r2SCAN+rVV10 gives BiSc2AlTe5 [Pm] a mass density of 5.43 g cm⁻³ and an energy above the convex hull of competing phases of 56 meV atom⁻¹.
r2SCAN meta-GGA gives RuAu₂O₅ [Pnnm] a mass density of 8.79 g cm⁻³, an energy above the convex hull of competing phases of 110 meV atom⁻¹ and an atomization energy per atom of 3.85 eV atom⁻¹.
r2SCAN meta-GGA predicts that YNb3O6 [C2/m] has a mass density of 5.97 g cm⁻³, an atomization energy per atom of 6.86 eV atom⁻¹ and a DOS at the Fermi level of 0.177 per eV per atom.
r2SCAN meta-GGA predicts that Co₂KS₂ [I4/mmm] has a mass density of 3.98 g cm⁻³, an atomization energy per atom of 3.96 eV atom⁻¹ and a DOS at the Fermi level of 0.37 per eV per atom.
r2SCAN meta-GGA gives Cu4WO5 [Cm] a mass density of 6.62 g cm⁻³, an energy above the convex hull of competing phases of 36 meV atom⁻¹ and an atomization energy per atom of 4.97 eV atom⁻¹.
r2SCAN+U gives Co₄AsO₇ [F4̄3m] a mass density of 4.91 g cm⁻³, an energy above the convex hull of competing phases of 251 meV atom⁻¹ and a DOS at the Fermi level of 0.23 per eV per atom.
r2SCAN meta-GGA gives LiHgPb2 [Pmma] a mass density of 10.38 g cm⁻³, an energy above the convex hull of competing phases of 17 meV atom⁻¹, an atomization energy per atom of 2.09 eV atom⁻¹ and a DOS at the Fermi level of 0.37 per eV per atom.
r2SCAN+rVV10 gives Ba₄P₂S [I4̄2d] a mass density of 4.72 g cm⁻³, an energy above the convex hull of competing phases of -34 meV atom⁻¹ and an atomization energy per atom of 4.36 eV atom⁻¹.
r2SCAN+rVV10 gives Ni₂Y₂S₅ [P4/mmm] a mass density of 4.01 g cm⁻³, an energy above the convex hull of competing phases of 285 meV atom⁻¹, an atomization energy per atom of 5.05 eV atom⁻¹ and a DOS at the Fermi level of 0.46 per eV per atom.
r2SCAN meta-GGA predicts that Ga₆RuMn [Pmn2₁] has a mass density of 7.00 g cm⁻³ and an atomization energy per atom of 3.54 eV atom⁻¹.
r2SCAN meta-GGA gives Ga₃AuO₆ [P2₁/m] a mass density of 6.86 g cm⁻³, an energy above the convex hull of competing phases of 123 meV atom⁻¹ and an atomization energy per atom of 4.38 eV atom⁻¹.
r2SCAN+rVV10 gives WTaCuO₇ [C2/c] a mass density of 7.61 g cm⁻³, an energy above the convex hull of competing phases of 39 meV atom⁻¹ and an atomization energy per atom of 6.24 eV atom⁻¹.
DFT (PBEsol) predicts that Os₂Mo₃SiC [Fd3̄m] has a mass density of 12.90 g cm⁻³, an energy above the convex hull of competing phases of 91 meV atom⁻¹ and a DOS at the Fermi level of 0.64 per eV per atom.
r2SCAN meta-GGA predicts that LiBa4B3N6 [Im-3m] has a mass density of 4.61 g cm⁻³ and an atomization energy per atom of 5.25 eV atom⁻¹. As measured, it has a density of 4.564 g/cm³ (cubic, X-ray density).
r2SCAN meta-GGA predicts that Al₄Mn₃Si₂ [C2] has a mass density of 4.69 g cm⁻³, an energy above the convex hull of competing phases of 95 meV atom⁻¹, an atomization energy per atom of 3.92 eV atom⁻¹ and a DOS at the Fermi level of 0.42 per eV per atom.
rev-vdW-DF2 predicts that Ge2SeS [Pnma] has a mass density of 4.88 g cm⁻³ and an energy above the convex hull of competing phases of 32 meV atom⁻¹.
r2SCAN meta-GGA predicts that Ga₂Zn₂O₅ [C2/m] has a mass density of 6.35 g cm⁻³, an energy above the convex hull of competing phases of 68 meV atom⁻¹ and an atomization energy per atom of 4.40 eV atom⁻¹.
r2SCAN meta-GGA predicts that TaYTl₂O₇ [Cmmm] (spin polarization neglected) has a mass density of 8.93 g cm⁻³ and an atomization energy per atom of 5.52 eV atom⁻¹.
r2SCAN+U predicts that W₃Fe₄NiO₁₆ [C2] has a mass density of 7.01 g cm⁻³ and an energy above the convex hull of competing phases of 50 meV atom⁻¹.
r2SCAN+rVV10 predicts that Rb5K4Pt2C4I5 [C2/m] has a mass density of 3.78 g cm⁻³, an energy above the convex hull of competing phases of 43 meV atom⁻¹ and an atomization energy per atom of 3.79 eV atom⁻¹.
r2SCAN meta-GGA predicts that RuIrSn6 [P-1] has a mass density of 9.26 g cm⁻³, an energy above the convex hull of competing phases of 46 meV atom⁻¹, an atomization energy per atom of 4.26 eV atom⁻¹ and a DOS at the Fermi level of 0.33 per eV per atom.
r2SCAN+U gives Co2VO4 [Pmn21] a mass density of 5.23 g cm⁻³ and an energy above the convex hull of competing phases of 53 meV atom⁻¹.
r2SCAN meta-GGA gives Fe2CuGe [I4/mmm] a mass density of 8.34 g cm⁻³, an energy above the convex hull of competing phases of 59 meV atom⁻¹, an atomization energy per atom of 4.27 eV atom⁻¹ and a DOS at the Fermi level of 0.37 per eV per atom.
r2SCAN meta-GGA gives LiMnTe2 [Pnnm] a mass density of 5.44 g cm⁻³, an energy above the convex hull of competing phases of 26 meV atom⁻¹, an atomization energy per atom of 3.06 eV atom⁻¹ and a DOS at the Fermi level of 0.18 per eV per atom.